Calculated properties

amorphous InGaZnO4 (cooled at 3 K/ps), O atom (of a hydroxyl; neighbours Zn at 1.90 Å (which has 4 O), Zn at 1.95 Å (4 O), Zn at 2.03 Å (5 O); H at 1.032 Å; 1.03 Å from the defect) at interstitial H (charge +1; as a hydroxyl; nearest metals Zn at 2.3 Å, Zn at 2.4 Å, Zn at 2.5 Å, Ga at 2.6 Å and In at 2.9 Å) / DFT (r2SCAN) (remark: not checked against measurements; a learned potential made the glass; includes a lasting rearrangement of the glass; without the cell's charged background, about 0.2 eV higher per unit of positive charge; with the core hole its sign may differ) / initial-state oxygen 1s core-electron binding energy minus its mean value in the film without defects 0.60 eV / initial-state chemical shift of the O 1s XPS binding energy from the same atom's defect-free value 0.97 eV
monoclinic Ga₂O₃, interstitial O complexed with substitutional Zr on the Ga site, charge 0, spin 1/2, on the Ga site with 6 O at a mean 2.00 Å, about C1 symmetry, nucleus: O with 1 Ga at 2.00 Å, 2 O at 2.05 to 2.19 Å and 1 Zr at 2.08 Å, part of the defect and with the most spin / hybrid DFT (HSE06) (remark: this charge is never the stable one) / principal component of A(¹⁷O) with the smallest absolute value 69.9 MHz / ¹⁷O A-tensor eigenvalue of intermediate magnitude 70.8 MHz / ¹⁷O A-tensor eigenvalue of largest magnitude -251 MHz / core-polarization contribution to the ¹⁷O isotropic hyperfine coupling constant 94.3 MHz
amorphous In-Ga-Zn oxide (In:Ga:Zn = 2:1:1), O atom (bonded to 3 In; 3.82 Å from the defect) at an O vacancy (charge 0; the missing O was bonded to 1 In and 2 Ga; nearest metals In at 1.6 Å, Ga at 1.7 Å, Ga at 2.2 Å, Zn at 3.4 Å and Zn at 3.5 Å) / HSE06 on r2SCAN geometries (remark: such values missed their lab check; a learned potential made the glass) / ¹⁷O QCC (C_Q) 4.73 MHz
an As vacancy with added F near the interface of Al2O3 on Ga-terminated GaAs(001), 1.7 Å into the GaAs from interface 1, the upper cation-terminated (001) face of GaAs against Al2O3 / hybrid DFT (HSE06) (remark: one site in one model; includes a wider rearrangement of the stack; its depth differs with its charge; not checked against measurements) / binding energy Eb referenced to an isolated F atom, positive for a bound state, with the defect charge unchanged at -1 4.55 eV
tetragonal MoSi₂ (I4/mmm, tetragonal), diffusion of interstitial Mg / PBEsol on r2SCAN geometries (remark: not checked against measurements) / migration barrier within the (001) plane 1.95 eV / upper bound on the migration barrier for three-dimensional diffusion 3.67 eV
cubic OsSi (Pm3̄m, cubic), isolated [111] wire in vacuum, 0.87 nm in diameter,, modeled as a periodic Os₁₂Si₁₂ cell of 24 atoms / PBEsol on rescaled r2SCAN geometries / g(EF), electronic density of states per atom at the Fermi level 0.875 states/(eV atom)
cubic BN (F4̄3m, cubic), H in an interstitial position complexed with substitutional O on the N site, charge +1, spin 1/2, about C3v symmetry, nucleus: N with 4 B at 1.54 to 1.57 Å, 4.54 Å from the atom with the most spin, mean of 3 alike / hybrid DFT (HSE06) (remark: this charge is never the stable one) / ¹⁴N A-tensor eigenvalue of smallest magnitude 3.00 MHz / ¹⁴N A-tensor eigenvalue of intermediate magnitude 3.03 MHz / largest-magnitude principal value of the ¹⁴N hyperfine tensor 4.48 MHz / core contribution to A_iso(¹⁴N) -0.35 MHz
dicobalt hexacarbonyl tert-butylacetylene adsorbed on bare rutile TiO2(110), non-dissociative adsorption, θ = 0.65 nm⁻² / RPBE-D3//r2SCAN+rVV10 (remark: not checked against measurements; depends on the slab's thickness) / binding energy to the surface (negative if bound) -0.87 eV
wurtzite GaN (P6₃mc, hexagonal), substitutional P on the N site complexed with substitutional Mn on the Ga site, charge 0, spin 2, about C3v symmetry, nucleus: P with 1 Mn at 2.24 Å and 3 Ga at 2.24 Å, part of the defect, 2.24 Å from the atom with the most spin / PBEsol on HSE06 geometries / Voronoi spin population of the atom -0.079 electrons
(110) diamond surface with H coverage, reaction H(g) + H* → H2(g) (abstraction by a radical) at a surface C atom, 1.07 nm² surface cell / transition-state theory on ωB97M-V//r2SCAN+rVV10 with a CCSD(T) cluster correction (remark: r2SCAN+rVV10 missed its lab check on barriers) / common logarithm of the barrier-crossing frequency per free site, in s⁻¹, from the gas at 1 Torr and 700 °C 4.3 / common logarithm of the barrier-crossing frequency per free site, in s⁻¹, from the gas at 1 Torr and 900 °C 4.5 / common logarithm of the barrier-crossing frequency per free site, in s⁻¹, from the gas at 1 Torr and 1100 °C 4.7
H₂_ad on the iridium (111) facet already bearing Cp ligands at a surface density of 2.5 nm⁻², surface cell area 1.61 nm² / rev-vdW-DF2 (remark: this method missed its lab check on clean surfaces) / ΔE_ads (negative for stable adsorption) -0.11 eV
non-crystalline In-Ga oxide of metal composition In:Ga = 1:5, O atom (of a hydroxyl; neighbours Ga at 1.87 Å (which has 4 O), In at 2.19 Å (5 O); H at 0.999 Å; 1.0 Å from the defect) at interstitial H (charge +1; as a hydroxyl; nearest metals Ga at 2.4 Å, In at 2.6 Å, Ga at 2.7 Å, Ga at 2.9 Å and Ga at 3.0 Å), 1 eV line broadening, absolute energy scale set by the measured peak of ZnO / r2SCAN with half a core hole (remark: not checked against measurements; a learned potential made the glass) / σ_peak (O K-edge absorption, 1st of 3 peaks) 0.63 Mb / peak absorption cross section at the oxygen K edge (2nd peak out of 3) 1.56 Mb / maximum cross-section of the 3rd of 3 peaks in the O K-edge absorption spectrum 0.43 Mb
an O vacancy with added 2 F near the interface of Al2O3 on Al0.25Ga0.75N(0001), 0.8 Å into the amorphous Al2O3 from interface 1, the Ga face, (0001), of Al0.25Ga0.75N against Al2O3 / HISS (remark: one site in one model; shallow levels aren't counted) / stable charge from the valence band maximum to the conduction band minimum of Al₀.₂₅Ga₀.₇₅N 0.00 e
α-cristobalite SiO₂(101) with a single-silanol surface concentration of 4.9 × 10¹⁴ cm⁻², reaction O-GeCl3* + NH3 → O-GeCl2(NH2)* + HCl (co-reactant's ligand exchange; following O-H* + GeCl4 → O-GeCl3* + HCl; the grafted Ge is bonded to one O of the surface), 1.63 nm² supercell / RPBE//r2SCAN+rVV10 (remark: r2SCAN+rVV10 missed its lab check on barriers) / activation energy from the adsorbed state 0.72 eV / transition-state energy relative to the separated reactants 0.43 eV / transition-state energy relative to the adsorbed products 0.29 eV / overall ΔE‡ including the desorption step (greatest rise from any state to any that follows it) 0.72 eV
decomposition of adsorbed Al(Me-amd)(CH₃)₂ to surface-bound Al(Me-amd)(CH₃) and CH₃ fragments over Al/Sc-terminated Al₃Sc(111), Me-amd: N,N'-dimethylacetamidinate / harmonic transition-state theory on r2SCAN+rVV10//rev-vdW-DF2 (remark: the same calculation in rev-vdW-DF2 missed its lab check on barriers) / log10 of the probability of reaction per surface impingement from the gas at 300 °C -0.3
the aqueous oxidation of the Si-H bond of SiH2(GeH3)-H (a cluster model of SiGe) by ClO⁻, 3 further explicit waters, etchant at 1 mol/L, multistep oxidation / B3LYP-D4/C-PCM (remark: this method missed its lab check; only the oxidant's O transfer was searched, and its Cl transfer may be much faster) / Gibbs energy change at 25 °C on going from the structure at the foot of the ωB97M-V barrier to the one at its top 71.5 kJ mol⁻¹
ordered Hf₀.₅Zr₀.₅O₂ (Pc, monoclinic), substitutional Sr on the Hf site complexed with substitutional C on the O site, polar orthorhombic phase, alternating Hf/Zr (001) layers, charge state -1, S = 1/2, O site coordinated by 2 Hf and 1 Zr (average distance 2.11 Å), approximately C1 symmetry / hybrid DFT (HSE06) / total spin population on the C atoms 0.70 electrons / total spin population on the Hf atoms 0.04 electrons / total spin population on the O atoms 0.23 electrons / total spin population on the Sr atoms 0.01 electrons / total spin population on the Zr atoms 0.02 electrons
Zr(N(CH₃)₂)4 + H → Zr(CH₃NCH₂)(N(CH₃)₂)3 + H₂ in the gas phase / ωB97X-D3(BJ) / entropy of the doublet transition state relative to the separated reactants at 298 K and 1 bar -84.3 J/(mol K) / ZPE correction to the doublet barrier height measured from the isolated reactants -5.4 kJ mol⁻¹
4H-SiC (P6₃mc, hexagonal), substitutional S on the C site, 4H polytype, charge +1, spin 1/2, on the hexagonal site of C, about Cs symmetry, nucleus: S with 4 Si at 2.18 to 2.31 Å, part of the defect, 2.31 Å from the atom with the most spin / PBEsol on HSE06 geometries / quadrupole coupling constant (QCC) eQV_zz/h for sulfur-33 4.39 MHz / Voronoi spin population of the atom 0.024 electrons
Mg-substituted GaAlAs₂ (P-4m2, 3.12% of Al atoms replaced, dopant density 3.4×10²⁰ cm⁻³), non-SOC calculation, ordered alloy host at its undoped r2SCAN lattice constants, periodic neutral impurity array / DFT (r2SCAN) (remark: not checked against measurements) / rms hole–impurity matrix element times supercell volume at momentum transfer 0.48 Å⁻¹, 0.17 eV from the band edge 45 eV Å³
pristine Ru(0001), band of the antisymmetric Ru-O stretch of O bonded to three Ru (2 modes per cell) at the reacting site after the step OMe* → O* + CH3* (earlier: OMe is adsorbed alone), cell area 1.0 nm² / r2SCAN+rVV10 (remark: such values missed their lab check in r2SCAN+rVV10; the product may have lower forms) / lowest harmonic frequency in the band 425 cm^-1 / harmonic frequency ω of the band's highest-frequency mode 431 cm^-1
diamond-cubic Ge (Fd-3m), Cd on Ge's site, at the measured lattice, charge 0, spin 1, about C3v symmetry, nucleus: Ge with 3 Ge at 2.43 Å and 1 Cd at 2.51 Å, 4.17 Å from the atom with the most spin / r2SCAN on HSE06 geometries (remark: probably depends on the cell's size; sensitive to the k-mesh) / Voronoi spin population of the atom 0.007 electrons
β-Si₃N₄, substitutional Pd on the Si site, charge -3, spin 1/2, about C1 symmetry, nucleus: Si with 4 N at 1.65 to 1.77 Å, 3.22 Å from the atom with the most spin / r2SCAN on HSE06 geometries / Voronoi spin population of the atom 0.006 electrons
protolysis reaction Ga(C₂H₅)₃(g) + CH₃C(O)OH(g) → Ga(CH₃C(O)O)(C₂H₅)₂(g) + C₂H₆(g) / PW6B95-D3(BJ)//ωB97X-D3(BJ) (remark: the same calculation in ωB97M-V missed its lab check on activation energies) / singlet TS enthalpy relative to isolated reactants (T = 298 K) -35.0 kJ mol⁻¹
bulk diffusion of H in Cu / rev-vdW-DF2 (remark: the same calculation in r2SCAN missed its lab check) / substitutional hydrogen energy relative to the most stable hydrogen state there 0.91 eV / energy of the H interstitial relative to the lowest-energy H configuration there 0.00 eV
Zn₂SnO₄ (P₄₁₂₂) with Sb replacing 25% of the Sn atoms, i.e. 3.1×10²¹ Sb atoms per cm³, periodically repeated neutral dopants, lattice constants fixed at the undoped r2SCAN values, no SOC / DFT (r2SCAN) (remark: not checked against measurements) / VBM shift upon doping, with host-core alignment -0.088 eV / fraction of spectral weight preserved at the valence band edge 99 % / proportion of the VBM wavefunction residing on Sb 0.2 % / conduction-band shift ΔEc relative to the undoped crystal, aligned at the host cores -0.325 eV / band-unfolding weight of the CBM state 96 % / Sb contribution to the conduction band minimum 12 %
diamond cubic Si (Fd3̄m, cubic), vanadium in an interstitial position complexed with a substitutional Au impurity, +1 charge state, S = 1/2, near-C2v symmetry / hybrid DFT (HSE06) (remark: the ground state is unsure; may be spin-contaminated) / total spin population on the Au atoms -0.28 electrons / total spin population on the Si atoms -0.96 electrons / total spin population on the V atoms 2.25 electrons
gaseous Al(vinyl)2, name: divinylaluminium / G0W0@ωB97X-D3(BJ)//ωB97X-D3(BJ) (remark: not checked against measurements) / binding energy of the occupied level numbered 13 from the HOMO, degenerate sets counted once 24.0 eV
Hf₂Si₂O₅N₂ (amorphous), reaction Si-O + HBr → Si-Br + H-O of one molecule with one Si-O bond, at the transition state for one 1.61 Å bond selected for low TS energy, attacked Si coordinated to 3 O and 1 N, leaving O to 2 Si at 176° to that bond / r2SCAN+rVV10 (remark: a learned potential made the glass; the attacked bond doesn't fully break) / net Bader charge of the silicon atom under attack 3.18 e / Bader charge on the leaving O atom -1.55 e / Bader effective charge of the Br atom originating from the molecule -0.52 e / Bader charge of the transferred hydrogen 0.49 e
amorphous oxide with a metal composition of In:Ga:Zn = 2:1:3, O atom (bonded to 2 In and 2 Zn; to 1 In and 2 Zn without the defect; 2.96 Å from the defect) at an O vacancy holding one H (charge -1; as H on metal; the missing O was bonded to 1 In and 3 Zn; nearest metals In at 1.6 Å, Zn at 2.0 Å, Zn at 2.0 Å, Zn at 2.2 Å and Zn at 3.1 Å) / DFT (r2SCAN) (remark: not checked against measurements; a learned potential made the glass; it may ionize in a larger cell; metals trap two of the electrons, and in HSE06 such forms are almost never as stable as charge +1; without the cell's charged background, about 0.2 eV higher per unit of positive charge; with the core hole its sign may differ) / initial-state oxygen 1s core-electron binding energy minus its mean value in the film without defects -0.18 eV / initial-state chemical shift of the O 1s XPS binding energy from the same atom's defect-free value 0.06 eV
hexagonal AlN (P6₃mc, hexagonal), O interstitial at a perfect basal screw dislocation, Burgers vector 1/3⟨11-20⟩, line along ⟨11-20⟩, core structure: shuffle set, in the middle of a six-membered ring, one defect per 12.4 Å of line / DFT (r2SCAN) / d_min(O–X) in bulk, X = any neighboring atom, charge state 0 1.47 Å / Löwdin atomic charge on O in the bulk (q = 0) -0.52 e / relaxation volume in the bulk, charge state 0 9.2 Å^3
aminated m-HfO₂(001) carrying 3.8 μ2-NH₂ and 3.8 μ2-OH per nm², band of the bend of OH bonded to two Hf (the lower in wavenumber of 2 such; one mode per cell) at the reacting site before the step N-H* + SiMe3(NMe2) → N-SiMe3* + HNMe2, cell area 1.1 nm² / r2SCAN+rVV10 (remark: such values missed their lab check in r2SCAN+rVV10) / vibrational frequency in the harmonic approximation 836 cm^-1 / ν̃_harm with H replaced by ²H 604 cm^-1